Simulation summary

transition-state theory on HSE06-D3(BJ)//r²SCAN+rVV10 run on methylated amorphous SiO2 (a model of SiOCH), with 2.8 Si-CH3 and 1.4 OH per nm², carrying the product of O-H* + Mo(NtBu)2(NMe2)2 → O-Mo(NtBu)2(NMe2)* + HNMe2, H2 adsorbed, at a gas pressure of 10 Pa, in a 1.45 nm² simulation cell (remark: not checked against measurements; one patch of a glass that a learned potential made; the reference surface relaxed to a lower form; the slab may have a lower form) finished: log₁₀ of the equilibrium fractional surface coverage of the undissociated molecule at 250 °C, reactions excluded = -7.9